Simulation summary

- 4H-SiC (space group P63mc), interstitial Fe, 4H polytype, neutral, 2 unpaired electrons: r²SCAN iron–silicon separation for the 5th to 6th closest neighbouring silicon atoms 2.29 angstrom